orthorhombic Fe2BaSe3 (space group Cmcm), neutral Ba vacancy (VBa), 24-atom supercell, elemental reference states / SevenNet-0 (machine-learned potential) (remark: doubtful: it relaxed to a cell whose proportions differ from the given one's by over 8%) / defect formation energy 4.0 eV